First-principles data

ScAl intermetallic [Pm3̄m, cubic], vacancy-mediated platinum diffusion, on Sc's site, paired with a vacancy of Sc by r2SCAN meta-GGA (remark: not checked against measurements; may not be converged with the cell's size) -> solute–vacancy binding energy (positive = attractive) 0.16 eV
Nb₄N₃ (niobium nitride) [I4/mmm, tetragonal], vacancy-mediated germanium diffusion, on Nb's site, paired with a vacancy of Nb by PBEsol on r2SCAN geometries (remark: not checked against measurements) -> solute–vacancy binding energy (positive = attractive) 0.22 eV
divanadium nitride [P3̄1m, trigonal], vacancy-mediated calcium diffusion, on V's site, paired with a vacancy of V by PBEsol on r2SCAN geometries (remark: not checked against measurements) -> solute–vacancy binding energy (positive = attractive) 1.36 eV
TiSi2 [Cmcm], Nb migration by the vacancy mechanism, on Ti's site, paired with a vacancy of Ti, axes a < c < b by optB86b-vdW on r2SCAN geometries (remark: not checked against measurements) -> solute–vacancy binding energy (positive = attractive) 0.13 eV
tungsten carbide [P6̄m2, hexagonal], vacancy-mediated hafnium diffusion, on W's site, paired with a vacancy of W by r2SCAN meta-GGA (remark: not checked against measurements; may not be converged with the cell's size) -> solute–vacancy binding energy (positive = attractive) 0.63 eV
titanium carbide [Fm3̄m, cubic], vacancy-mediated cadmium diffusion, on C's site, paired with a vacancy of C by RPBE on r2SCAN geometries (remark: not checked against measurements) -> solute–vacancy binding energy (positive = attractive) 0.13 eV
Ta₂AlC (tantalum aluminum carbide) [P6₃/mmc, hexagonal], vacancy-mediated potassium diffusion, on Al's site, paired with a vacancy of Al by r2SCAN meta-GGA (remark: not checked against measurements) -> solute–vacancy binding energy (positive = attractive) 0.67 eV
vanadium nitride [P6̄m2, hexagonal], vacancy-mediated germanium diffusion, on V's site, paired with a vacancy of V by RPBE on r2SCAN geometries (remark: not checked against measurements; a structure wasn't relaxed in its final electronic state) -> solute–vacancy binding energy (positive = attractive) 0.46 eV
zirconium disilicide [Cmcm, orthorhombic], vacancy-mediated tungsten diffusion, on Zr's site, paired with a vacancy of Zr, axes c < a < b by RPBE on r2SCAN geometries (remark: not checked against measurements) -> solute–vacancy binding energy (positive = attractive) 0.42 eV
tantalum disilicide [P6₂22, hexagonal], vacancy-mediated hafnium diffusion, on Ta's site, paired with a vacancy of Ta by optB86b-vdW on r2SCAN geometries (remark: not checked against measurements) -> solute–vacancy binding energy (positive = attractive) 0.10 eV
Ti2AlN [P63/mmc], Re migration by the vacancy mechanism, on Al's site, paired with a vacancy of Al by optB86b-vdW on r2SCAN geometries (remark: not checked against measurements) -> solute–vacancy binding energy (positive = attractive) 0.02 eV
rhodium silicide [Pnma, orthorhombic], vacancy-mediated rhenium diffusion, on Rh's site, paired with a vacancy of Rh, axes b < a < c by r2SCAN meta-GGA (remark: not checked against measurements) -> solute–vacancy binding energy (positive = attractive) 0.31 eV
Ni2Si [Pnma], La migration by the vacancy mechanism, on Ni's site, paired with a vacancy of Ni, axes b < a < c by optB86b-vdW on r2SCAN geometries (remark: not checked against measurements; the host rearranges differently round the pair and the lone vacancy; in the lowest pair an atom of Si has filled the Ni vacancy and left its own site empty) -> solute–vacancy binding energy (positive = attractive) 1.44 eV
molybdenum monocarbide [P6̄m2, hexagonal], vacancy-mediated gallium diffusion, on C's site, paired with a vacancy of C by optB86b-vdW on r2SCAN geometries (remark: not checked against measurements) -> solute–vacancy binding energy (positive = attractive) 0.32 eV
iridium monosilicide [Pnma, orthorhombic], vacancy-mediated copper diffusion, on Ir's site, paired with a vacancy of Ir, axes b < a < c by PBEsol on r2SCAN geometries (remark: not checked against measurements) -> solute–vacancy binding energy (positive = attractive) 0.06 eV
nickel disilicide [Fm3̄m, cubic], vacancy-mediated osmium diffusion, on Ni's site, paired with a vacancy of Ni by PBEsol on r2SCAN geometries (remark: not checked against measurements) -> solute–vacancy binding energy (positive = attractive) 0.02 eV
tantalum diboride [P6/mmm, hexagonal], vacancy-mediated chromium diffusion, on Ta's site, paired with a vacancy of Ta by RPBE on r2SCAN geometries (remark: not checked against measurements) -> solute–vacancy binding energy (positive = attractive) -0.02 eV
dimolybdenum carbide [Pbcn, orthorhombic], vacancy-mediated yttrium diffusion, on Mo's site, paired with a vacancy of Mo, axes a < c < b by PBEsol on r2SCAN geometries (remark: not checked against measurements) -> solute–vacancy binding energy (positive = attractive) 1.10 eV
Ni2Al3 [P-3m1], In migration by the vacancy mechanism, starting from In on Ni's site and a vacancy of Ni, whose lowest pair has In moved to Al's site by PBEsol on r2SCAN geometries (remark: not checked against measurements; the host rearranges differently round the pair and the lone vacancy) -> solute–vacancy binding energy (positive = attractive) 0.83 eV
TiAl3 [I4/mmm], K migration by the vacancy mechanism, on Al's site, paired with a vacancy of Al by optB86b-vdW on r2SCAN geometries (remark: not checked against measurements) -> solute–vacancy binding energy (positive = attractive) 0.89 eV
molybdenum phosphide [P6̄m2, hexagonal], vacancy-mediated niobium diffusion, on Mo's site, paired with a vacancy of Mo by r2SCAN meta-GGA (remark: not checked against measurements; a structure wasn't relaxed in its final electronic state) -> solute–vacancy binding energy (positive = attractive) 0.01 eV
Nb2N [P-31m], V migration by the vacancy mechanism, on Nb's site, paired with a vacancy of Nb by optB86b-vdW on r2SCAN geometries (remark: not checked against measurements) -> solute–vacancy binding energy (positive = attractive) 0.13 eV
purple plague [Fm3̄m, cubic], vacancy-mediated bismuth diffusion, on Al's site, paired with a vacancy of Al by r2SCAN meta-GGA (remark: not checked against measurements) -> solute–vacancy binding energy (positive = attractive) 0.63 eV
cobalt disilicide [Fm3̄m, cubic], vacancy-mediated iridium diffusion, starting from Ir on Si's site and a vacancy of Si, whose lowest pair has Ir moved to Co's site by optB86b-vdW on r2SCAN geometries (remark: not checked against measurements; the host rearranges differently round the pair and the lone vacancy) -> solute–vacancy binding energy (positive = attractive) 0.39 eV